Calculated properties

r²SCAN+rVV10 run on Cd1 Cl6 In2 Mg1 (P4mm, no. 99) finished: occupation n_4d per Cd atom = 10, Cd 4d-band center vs. VBM (occupied states) = -7.46 eV, occupation n_5s per In atom = 2.0, In 5s-band center vs. VBM (occupied states) = -1.62 eV, occupation n_5p per In atom = 0.7, occupation n_3p per Cl atom = 5.6
r²SCAN+rVV10 run on In2 P4 Sr3 (Pnnm, no. 58) finished: occupation n_5s per In atom = 1.0, In 5s-band center vs. VBM (occupied states) = -6.18 eV, occupation n_5p per In atom = 1.8, occupation n_3p per P atom = 4.4, P 3p-band center vs. VBM (occupied states) = -1.83 eV
r²SCAN run on SrIrPdSn2 (P4/nmm) finished: occupation n_5p per Sn atom = 2.8, normalized first moment of the occupied Sn 5p projected density of states about EF = -3.08 eV
r²SCAN+U+rVV10 run on C₁₂H₁₈Co₃N₄O₁₈ (P1̄, no. 2) finished: occupation n_2p per N atom = 3.7, N 2p-band center vs. VBM (occupied states) = -4.63 eV, occupation n_1s per H atom = 0.4, H 1s-band center vs. VBM (occupied states) = -7.44 eV, occupation n_3d per Co atom = 7.2, Co 3d-band center vs. VBM (occupied states) = -2.31 eV
r²SCAN run on As2 Ba1 Ir2 (C2/c, no. 15) finished: occupation n_4p per As atom = 3.7, normalized first moment of the occupied As 4p projected density of states about EF = -4.60 eV
r²SCAN run on Al4 Ga1 Ru5 (P4/mmm, no. 123) finished: occupation n_3p per Al atom = 2.0, normalized first moment of the occupied Al 3p projected density of states about EF = -3.70 eV
r²SCAN run on Al3 Cu2 Ir1 Zr3 (P6̄2m, no. 189) finished: occupation n_4d per Zr atom = 3.1, normalized first moment of the occupied Zr 4d projected density of states about EF = -1.89 eV, occupation n_5d per Ir atom = 8.1, normalized first moment of the occupied Ir 5d projected density of states about EF = -3.20 eV, occupation n_3d per Cu atom = 9.6, normalized first moment of the occupied Cu 3d projected density of states about EF = -3.43 eV
r²SCAN run on Bi2 La1 Na3 S6 (C2/m, no. 12) finished: occupation n_3p per S atom = 4.9, S 3p-band center vs. VBM (occupied states) = -1.69 eV
r²SCAN run on LaNbSi (P4/nmm) finished: occupation n_5d per La atom = 2.2, normalized first moment of the occupied La 5d projected density of states about EF = -1.70 eV, occupation n_4f per La atom = 0.1, normalized first moment of the occupied La 4f projected density of states about EF = -1.24 eV, occupation n_4d per Nb atom = 4.2, normalized first moment of the occupied Nb 4d projected density of states about EF = -1.78 eV
r²SCAN run on Ca2Cu2Si (C2/c) finished: occupation n_3d per Cu atom = 9.8, normalized first moment of the occupied Cu 3d projected density of states about EF = -3.43 eV, occupation n_3p per Si atom = 4.1, normalized first moment of the occupied Si 3p projected density of states about EF = -2.73 eV
r²SCAN run on As2 Fe1 Zr1 (P4/nmm, no. 129) finished: occupation n_4d per Zr atom = 3.2, normalized first moment of the occupied Zr 4d projected density of states about EF = -3.49 eV, occupation n_3d per Fe atom = 6.7, normalized first moment of the occupied Fe 3d projected density of states about EF = -3.18 eV, occupation n_4s per As atom = 1.6, normalized first moment of the occupied As 4s projected density of states about EF = -12.16 eV
r²SCAN+U run on Fe1 O1 (C2/m, no. 12) finished: occupation n_3d per Fe atom = 6.2, Fe 3d-band center vs. VBM (occupied states) = -3.57 eV, occupation n_2p per O atom = 5.3, O 2p-band center vs. VBM (occupied states) = -4.34 eV
r²SCAN+U run on Mn2PaF11 (C2/c) finished: occupation n_3d per Mn atom = 4.7, Mn 3d-band center vs. VBM (occupied states) = -3.12 eV, occupation n_6d per Pa atom = 1.2, Pa 6d-band center vs. VBM (occupied states) = -4.53 eV, occupation n_5f per Pa atom = 1.3, Pa 5f-band center vs. VBM (occupied states) = -3.45 eV
r²SCAN+rVV10 run on C₂₃H₁₄N₂ (P2₁, no. 4) finished: occupation n_2p per C atom = 2.7, C 2p-band center vs. VBM (occupied states) = -5.56 eV, occupation n_1s per H atom = 0.7, H 1s-band center vs. VBM (occupied states) = -6.70 eV, occupation n_2p per N atom = 3.2, N 2p-band center vs. VBM (occupied states) = -5.05 eV
r²SCAN run on B6 Ba7 O18 Tl1 (R3̄, no. 148) finished: occupation n_6s per Tl atom = 0.8, normalized first moment of the occupied Tl 6s projected density of states about EF = -6.04 eV, occupation n_6p per Tl atom = 0.8, normalized first moment of the occupied Tl 6p projected density of states about EF = -4.12 eV, occupation n_5p per Ba atom = 5.9, normalized first moment of the occupied Ba 5p projected density of states about EF = -10.53 eV
r²SCAN run on RbH5P2O8 (C2/c) finished: occupation n_4p per Rb atom = 6.0, Rb 4p-band center vs. VBM (occupied states) = -7.75 eV, occupation n_1s per H atom = 0.4, H 1s-band center vs. VBM (occupied states) = -7.05 eV, occupation n_3p per P atom = 1.1, P 3p-band center vs. VBM (occupied states) = -4.95 eV
r²SCAN run on Cu1 La2 Pt3 Si4 (P4̄m2, no. 115) finished: occupation n_5d per La atom = 2.3, normalized first moment of the occupied La 5d projected density of states about EF = -2.86 eV, occupation n_4f per La atom = 0.2, normalized first moment of the occupied La 4f projected density of states about EF = -2.18 eV, occupation n_5d per Pt atom = 8.9, normalized first moment of the occupied Pt 5d projected density of states about EF = -4.29 eV
r²SCAN run on Cu2 Hf1 S2 Se1 (C2/m, no. 12) finished: occupation n_3d per Cu atom = 9.7, Cu 3d-band center vs. VBM (occupied states) = -2.62 eV, occupation n_5d per Hf atom = 2.8, occupation n_4p per Se atom = 4.7, Se 4p-band center vs. VBM (occupied states) = -3.23 eV, occupation n_3p per S atom = 4.7
r²SCAN run on W2MoMn5B2 (P4/mbm) finished: occupation n_5d per W atom = 4.9, normalized first moment of the occupied W 5d projected density of states about EF = -2.93 eV, occupation n_4d per Mo atom = 5.3, normalized first moment of the occupied Mo 4d projected density of states about EF = -3.13 eV, occupation n_3d per Mn atom = 5.8, normalized first moment of the occupied Mn 3d projected density of states about EF = -2.51 eV
r²SCAN run on F2 Li1 O2 V1 (P2₁/m, no. 11) finished: occupation n_3d per V atom = 2.8, V 3d-band center vs. VBM (occupied states) = -3.36 eV, occupation n_2p per O atom = 4.7, O 2p-band center vs. VBM (occupied states) = -2.04 eV, occupation n_2p per F atom = 5.6, F 2p-band center vs. VBM (occupied states) = -2.98 eV
r²SCAN run on Ba1 Hf1 O9 Si3 (P6̄c2, no. 188) finished: occupation n_2p per O atom = 5.2, O 2p-band center vs. VBM (occupied states) = -2.50 eV
r²SCAN run on Cr1 Hg1 Ir1 O6 (C2, no. 5) finished: occupation n_2p per O atom = 4.8, normalized first moment of the occupied O 2p projected density of states about EF = -3.93 eV
r²SCAN+rVV10 run on C₁₄H₁₉NO₅ (P1, no. 1) finished: occupation n_2p per C atom = 2.7, C 2p-band center vs. VBM (occupied states) = -4.64 eV, occupation n_1s per H atom = 0.7, H 1s-band center vs. VBM (occupied states) = -5.23 eV, occupation n_2p per O atom = 4.5, O 2p-band center vs. VBM (occupied states) = -3.87 eV
r²SCAN run on Al1 Pd4 Si3 Y2 (P4̄m2, no. 115) finished: occupation n_4d per Y atom = 2.0, normalized first moment of the occupied Y 4d projected density of states about EF = -2.50 eV, occupation n_4d per Pd atom = 9.2, normalized first moment of the occupied Pd 4d projected density of states about EF = -4.12 eV, occupation n_3p per Al atom = 2.2, normalized first moment of the occupied Al 3p projected density of states about EF = -3.49 eV
r²SCAN run on Fe2 In3 Zr3 (P6̄2m, no. 189) finished: occupation n_4d per Zr atom = 3.2, normalized first moment of the occupied Zr 4d projected density of states about EF = -1.96 eV, occupation n_3d per Fe atom = 6.7, normalized first moment of the occupied Fe 3d projected density of states about EF = -2.26 eV, occupation n_5s per In atom = 1.1, normalized first moment of the occupied In 5s projected density of states about EF = -6.19 eV
r²SCAN+rVV10 run on Br6 La1 Sn1 Tl1 (P3̄1c, no. 163) finished: occupation n_6s per Tl atom = 2.0, Tl 6s-band center vs. VBM (occupied states) = -3.90 eV, occupation n_6p per Tl atom = 0.8, occupation n_5d per La atom = 1.6, occupation n_4f per La atom = 0.2, La 4f-band center vs. VBM (occupied states) = -1.82 eV
r²SCAN run on Bi1 In3 Mg4 (Pmma, no. 51) finished: occupation n_5s per In atom = 1.6, normalized first moment of the occupied In 5s projected density of states about EF = -5.29 eV, occupation n_5p per In atom = 2.7, normalized first moment of the occupied In 5p projected density of states about EF = -2.96 eV, occupation n_6s per Bi atom = 1.9, normalized first moment of the occupied Bi 6s projected density of states about EF = -11.17 eV
r²SCAN+U run on NiSnF4 (P-1) finished: occupation n_2p per F atom = 5.7, F 2p-band center vs. VBM (occupied states) = -4.36 eV
r²SCAN+rVV10 run on SrCaS2 (P4/mmm) finished: occupation n_3p per S atom = 5.5, S 3p-band center vs. VBM (occupied states) = -1.26 eV
r²SCAN+rVV10 run on La4 S1 Se2 Sn1 (Imma, no. 74) finished: occupation n_5d per La atom = 2.0, occupation n_4f per La atom = 0.2, normalized first moment of the occupied La 4f projected density of states about EF = -2.09 eV, occupation n_5s per Sn atom = 1.3, normalized first moment of the occupied Sn 5s projected density of states about EF = -6.98 eV, occupation n_5p per Sn atom = 2.9
r²SCAN+rVV10 run on C6H18N2O6P2 (P21/c) finished: occupation n_2p per O atom = 5.0, O 2p-band center vs. VBM (occupied states) = -2.19 eV, occupation n_2p per N atom = 3.2, N 2p-band center vs. VBM (occupied states) = -6.30 eV
r²SCAN run on Mg4 Y1 (I4/m, no. 87) finished: occupation n_4d per Y atom = 3.0, normalized first moment of the occupied Y 4d projected density of states about EF = -1.34 eV